Calculated properties

HSE06 ΔSCF on r2SCAN+rVV10 geometries gives a surface Ga atom (bonded to 3 O, and to O of the adsorbate; 1.3 Å below the adsorbate-free surface's top heavy atom) beside reacted hexafluoroacetylacetone (enol) (split into C5HF6O2 (on Ga) and H (on O)) on OH-terminated amorphous InGaZnO4 (6.9 OH nm⁻²) (coverage = 0.86/nm2) (remark: its lab check passed, but had no case like this; one small patch, and a learned potential made the glass; the surface is metastable, as it has a lower form; its calibration, in a metal, may not carry over; other products may be lower) a Ga 2p3/2 BE (vs. E_vac of the adsorbate-free surface, one-point calibration to experiment) of 1122.79 eV.